Computed values

With PET-MAD-S 1.6 (machine-learned potential), we obtain for hexagonal La2GaAl2Sb (P-6m2) a volume of 26 Å³ per atom.